First-principles data

crystal & space group & system & functional & remark & Δγ per 1% of sites (dilute random solution estimate) [mJ/m²] \\
\hline
aluminium & Fm-3m & tin replacing aluminum at the intrinsic stacking fault on the (111) plane & r2SCAN (VASP) & this method missed its lab check & -4.3 \\
copper & Fm-3m & S substituting for Cu at an extrinsic stacking fault (ESF) on (111) & r2SCAN meta-GGA & this method missed its lab check & -14.5 \\
elemental ruthenium & P63/mmc & Cu_Ru at the (0001) I1 stacking fault & r2SCAN meta-GGA & this method missed its lab check; the reference site may not be converged & -12.8 \\
platinum & Fm-3m & niobium replacing platinum at the intrinsic stacking fault on the (111) plane & r2SCAN meta-GGA & this method missed its lab check & -8.6 \\
Ir & Fm-3m & Ca on Ir's site at the intrinsic stacking fault on (111) & r2SCAN meta-GGA & this method missed its lab check & -30.6 \\